Computed values

| formula | symmetry | functional | bulk modulus B [GPa] |
|---|---|---|---|
| MgIrCoAl | F-43m | PET-OMat-S (machine-learned potential) | 155 |
| La4Ir2Rh | C2/m | PET-OMat-S (machine-learned potential) | 54 |
| Pt3PdCr | Cm, no. 8 | PET-OMat-S (machine-learned potential) | 153 |
| Ir3Si2 | P-3m1, no. 164 | PET-OMat-S (machine-learned potential) | 239 |